{"compound": "La3PtCu", "space_group": "C2/m", "system": "(010) surface, 4.0-Å-thick slab", "method": "DFT (PBEsol)", "work function [eV]": 2.7}
{"compound": "Y2CoZn", "space_group": "Fm-3m", "system": "(110) surface, 7.2 Å film", "method": "DFT (r2SCAN)", "work function [eV]": 3.3}
{"compound": "MnCoZn2", "space_group": "I4/mmm", "system": "(100) surface, 5.5-Å-thick slab", "method": "DFT (r2SCAN)", "work function [eV]": 4.2}
{"compound": "GaAl3N3Sb", "system": "neutral aluminum monovacancy (VAl) (site 3 of 3) in a sheet, 32 atoms/cell", "method": "DFT (r2SCAN)", "remark": "doubtful", "work function [eV]": 4.7}
{"compound": "ScCuIn", "space_group": "P-62m", "system": "(10-10) surface, 12.7-Å-thick slab", "method": "DFT (r2SCAN)", "work function [eV]": 3.8}
{"compound": "Pd3AuSn2Sb6", "space_group": "R-3", "system": "(0001) surface, 7.5-Å-thick slab", "method": "DFT (r2SCAN)", "remark": "doubtful: the k-mesh, or the interpolation on it, may be too coarse", "work function [eV]": 4.6}
{"compound": "Co3CuAl4", "space_group": "P4/mmm", "system": "(110) surface, 4.0-Å-thick slab", "method": "BEEF-vdW", "work function [eV]": 4.9}
{"compound": "EuPdP", "space_group": "P6_3/mmc", "system": "(11-20) surface, 8.2-Å-thick slab", "method": "DFT (r2SCAN)", "work function [eV]": 3.9}
{"compound": "YFe2BSi", "space_group": "I4mm", "system": "(100) surface, 3.7 Å film", "method": "DFT (r2SCAN)", "work function [eV]": 3.8}
{"compound": "Sn3Ge5C2", "space_group": "Imm2", "system": "(010) surface, 7.7-Å-thick slab", "method": "hybrid DFT (HSE06)", "work function [eV]": 4.4}
{"compound": "SrLaNiO4", "space_group": "I4mm", "system": "(100) surface, 9.5-Å-thick slab", "method": "HSE12", "remark": "doubtful: this k-mesh is coarse for a metal", "work function [eV]": 4.8}
{"compound": "MgSc2Hf", "space_group": "P4/mmm", "system": "(110) surface, 6.8-Å-thick slab", "method": "DFT (r2SCAN)", "work function [eV]": 3.4}